Computed values

PBE gives samarium cobalt silicide (Sm9Co5Si8) (Immm, orthorhombic) a V/N of 19.8 Å³ per atom.
PBE+D3(BJ) gives Ga2AlB3N6 (P-6) a V/N of 11.9 Å³ per atom.